At the DFT (r2SCAN) level, a (0 0 1)-oriented surface of EuAuIn$_4$ (space group Cmcm, No. 63) (outermost layer a half-occupied layer of In, subsurface In and EuAuIn) shows a surface energy γ of 0.76 J/m^2.